Calculations on an O atom (bonded to 2 In and 1 Ga; to 2 In, 1 Ga and 1 Zn without the defect; 3.33 Å from the defect) at an O vacancy (charge +2; the missing O was bonded to 2 In, 1 Ga and 1 Zn; nearest metals In at 2.3 Å, Zn at 2.5 Å, In at 3.0 Å, Ga at 3.3 Å and Ga at 3.4 Å) in a-InGaZnO₄ (cooling rate 270 K/ps) with HSE06 on r2SCAN geometries (remark: such values missed their lab check; a learned potential made the glass; includes a lasting rearrangement of the glass) yield a nuclear quadrupole coupling constant C_Q of ¹⁷O of 5.54 MHz.
With DFT (LDA), we obtain for monoclinic (P21/c) HfO2 with In on 12.5% of the cation sites and Ta on 12.5% of the cation sites (stress-free, one quasi-random Hf24In4Ta4O64 cell) (remark: not checked against measurements) a short lattice constant of the pseudocubic cell of 5.044 Å, an intermediate axis length of the pseudocubic unit cell of 5.139 Å and a maximum pseudocubic lattice parameter of 5.207 Å.
With r2SCAN with HSE06 band edges, we obtain for Co on C's site in C (space group Fd-3m) (with the pure elements as reservoirs) (remark: not converged with the cell's size; not checked against measurements) a ΔH_f (E_F = E_VBM + E_g/2) of 6.81 eV and an equilibrium charge state for a mid-gap Fermi level of 0.00 e.
Calculations on the aqueous oxidation of the Si-Si bond of SiF-Si at a corner of a ten-atom cage cut from silicon and capped with H, as on a (111) face (a cluster model of silicon) by peracetic acid (3 further explicit waters, etchant at 1 mol/L, multistep oxidation) with ωB97M-V/SMD//B3LYP-D4 (remark: this method missed its lab check) yield an in vacuo electronic energy contribution to the free energy of activation at 25 °C of 103.7 kJ mol⁻¹, a solvation contribution to the Gibbs free energy of activation (implicit solvent, 25 °C) of -74.0 kJ mol⁻¹, a ΔZPVE term in ΔG‡ (25 °C) of -0.3 kJ mol⁻¹, a thermal enthalpy contribution to ΔG‡ at 25 °C of 1.6 kJ mol⁻¹ and a −TΔS contribution to ΔG‡ at 25 °C of 54.4 kJ mol⁻¹.
With r2SCAN+rVV10, we obtain for polar orthorhombic (Pca21) ZrO2 with Ga on 6.25% of the cation sites and compensating vacancies on 1.56% of the O sites ((001) film at -2% biaxial strain, one quasi-random Zr30Ga2O63 cell) an average Bader charge of Ga of 2.02 e, an average Bader charge of Zr of 2.68 e and an average Bader charge of O of -1.34 e.
With r2SCAN-D4//ωB97X-D3(BJ), we obtain for dissociative ionization of gaseous CdI₂ into CdI + I⁺ + 2 e⁻ by electron impact (remark: not checked against measurements) a thermochemical threshold E_th(0 K) of 13.22 eV.
Calculations on a vacancy of Si next to interstitial H in HfSiO4 (space group I41/amd) (in its lowest form at each charge) with DFT-r2SCAN (remark: not checked against measurements) yield a lowest principal value of the force dipole tensor at defect charge q = -3, Fermi level at the top of the valence band (positive when it dilates the crystal) of 10.6 eV, an intermediate principal double-force moment of the defect (elastic dipole, positive = expansive), charge -3, Fermi level at the top of the valence band of 11.7 eV and a P_max(q = -3, E_F = E_VBM), largest eigenvalue of the elastic dipole tensor (positive = expansion) of 19.8 eV.
With r2SCAN+rVV10, we obtain for polar orthorhombic HfO₂ (space group 29) with cation-site Al at 12.5% and compensating O vacancies on 3.12% of the O sublattice (stress-free, Hf₂₈Al₄O₆₂ SQS supercell, one configuration) (remark: not checked against measurements; a more distorted form of the stress-free polar phase is lower; uncertain, as one strain is very soft) a Hill-averaged bulk modulus of 167 GPa and a polycrystalline shear modulus in the Hill approximation of 87 GPa.